compound, system, functional, min. Zr–O bond length (ligand carboxyl O) [Å], largest distance from Zr to a coordinated carboxyl O atom [Å], d_min(Zr–OH) [Å], maximum Zr–O bond length to a hydroxide ligand [Å], d(Zr–OH2) [Å]
aqueous [Zr(C2H3O2)2(OH)2(H2O)], "distorted pentagonal bipyramidal, singlet, ligand bound by 4 carboxyl O; ligand, in any protonation state: acetate", B3LYP-D4/C-PCM with no outer waters, 2.258, 2.286, 1.970, 1.998, 2.330